[GGA-PBEsol] GaMnMg₂N₄ [Pmn2₁]: softest optical mode frequency at q = 0 (negative if unstable) = 121.1 cm-1
[SevenNet-l3i5+D3(BJ) (machine-learned potential)] ZrKSe₂F [P2₁/m]: softest optical mode frequency at q = 0 (negative if unstable) = 30.50 cm-1
[GGA-PBEsol] AlAg₃La [I4mm]: softest optical mode frequency at q = 0 (negative if unstable) = 77.20 cm-1
[MACE-MPA-0 (machine-learned potential)] SrHfPd2 [P4/mmm]: softest optical mode frequency at q = 0 (negative if unstable) = 67.38 cm-1
[SevenNet-0 (machine-learned potential)] IrCo2Cu2Al5 [C2/m]: softest optical mode frequency at q = 0 (negative if unstable) = 30.92 cm-1
[PET-OMat-S+D3(BJ) (machine-learned potential)] CdPSe₂S [C2/m]: softest optical mode frequency at q = 0 (negative if unstable) = 18.44 cm-1
[GGA-PBEsol] CsClF₆ [R3̄m]: softest optical mode frequency at q = 0 (negative if unstable) = 34.27 cm-1
[MACE-MPA-0 (machine-learned potential)] SrH₂PbO₂Br₂ [Cm]: softest optical mode frequency at q = 0 (negative if unstable) = 43.99 cm-1
[PET-OMat-S (machine-learned potential)] La2NiAl4Ge2 [I4/mmm]: softest optical mode frequency at q = 0 (negative if unstable) = 68.36 cm-1
[MACE-MPA-0 (machine-learned potential)] CrMoW [P4/nmm]: softest optical mode frequency at q = 0 (negative if unstable) = 80.68 cm-1
[GGA-PBEsol] Ga₃Ag₃Mg [R3̄]: softest optical mode frequency at q = 0 (negative if unstable) = 32.29 cm-1
[SG4] Cu₂Ba₂O₃ [C2/m]: softest optical mode frequency at q = 0 (negative if unstable) = 50.74 cm-1, ⟨ε_∞⟩ = 4.666, directionally averaged long-wavelength refractive index = 2.160